First-principles data

[DFT (PBEsol)] Pb₂SnSeTe₂ [Imm2, orthorhombic], (100) surface, 8.9 Å film: calculated direct band gap = 0.415 eV
[HSE06@PBE] hexagonal yttrium sesquioxide [P3̄m1, trigonal]: calculated direct band gap = 6.362 eV; vs experiment: Y2O3 (cubic, Ia-3): band gap = 5.6 eV